DFT-r2SCAN run on ordered Mg2Hf0.5Ti0.5O4 [P2221, #17] finished: volume = 11 Å³ per atom
revTPSS run on Ta3Mo3Al2C4 [P3m1, #156] (remark: doubtful: it includes the strain energy of another functional's geometry) finished: formation energy = -0.5 eV per atom
DFT-PBEsol run on ordered Mg0.25Cd0.375Hg0.375O [Pm, #6] finished: volume = 15 Å³ per atom
TPSS run on SrRu2SnO6 [Fm-3m] finished: density of states within about 0.2 eV of the Fermi level = 0.360 states/eV per atom, spin polarisation near the Fermi level = -8.82 %, largest spin moment on one atom = 1.226 μB